With DD-r2SCAN, we obtain for C_O–La_Hf in monoclinic hafnia (O site, CN = 4 (Hf), d_avg = 2.20 Å, M = 0 μB (q = -1), 1 μB (q = -2), metastable at q = -1) (remark: a lower electronic state was found; the host also self-traps holes; such barriers missed their lab check, and real ones can be far lower) a ΔEb for hole capture, q = -2 (classical, from potential energy curves along the configuration coordinate) of 1.45 eV and an activation barrier for capture of a hole at charge -2, Marcus model of 1.28 eV.